TaMn [R-3m] by r²SCAN+DMFT at 600 K with a fixed double counting => proportion of states on the magnetic ions at the poorer edge of the DMFT band gap, defined as 0 if the gap is absent or set by a broad band 0.00 %
Al<sub>3</sub>Pt<sub>2</sub>V [P-3m1] by r2SCAN meta-GGA => E<sub>form</sub> -0.91 eV atom⁻¹
Al<sub>2</sub>Ag<sub>3</sub>La<sub>3</sub> [P2<sub>1</sub>/m] by r2SCAN meta-GGA => E<sub>form</sub> -0.38 eV atom⁻¹
Sc3Ge2 [I4/mcm] by r2SCAN meta-GGA => volume per atom 20.1 Å3/atom
CoCrZrO5 [Cc] by r²SCAN+U => E<sub>form</sub> -2.43 eV atom⁻¹
NbYF<sub>6</sub> [P312] by r2SCAN meta-GGA => density ρ 3.56 g cm⁻³, E<sub>hull</sub> (compound itself excluded from the hull) 100 meV per atom, energy of cohesion 5.68 eV atom⁻¹
Al<sub>4</sub>Pd<sub>6</sub>Co<sub>4</sub>Sc<sub>5</sub>Sb [I-4] by r2SCAN meta-GGA => K<sub>0</sub> 132 GPa
ScSrO<sub>2</sub> [Fd-3m] by r2SCAN meta-GGA => magnetization M 0.00 μB/atom
Al<sub>2</sub>Be<sub>3</sub>C<sub>3</sub> [C2/c], non-spin-polarized by r²SCAN+rVV10 => density ρ 2.72 g cm⁻³, energy of cohesion 5.46 eV atom⁻¹
VMgLiO<sub>4</sub> [Cmcm] by r²SCAN+rVV10 => magnetization M 0.00 μB/atom
Tc<sub>2</sub>Y<sub>2</sub>O<sub>7</sub> [Fd-3m] by r2SCAN meta-GGA => density ρ 6.04 g cm⁻³, E<sub>hull</sub> (compound itself excluded from the hull) -30 meV per atom, energy of cohesion 6.44 eV atom⁻¹
RuOI2 [Immm] by r²SCAN+rVV10 => volume per atom 24.4 Å3/atom